Y3Cu4P4O2 in I4/mmm, tetragonal | r²SCAN | interband imaginary permittivity ε″ at 3 eV: 11 | interband imaginary permittivity ε″ at 5 eV: 8.9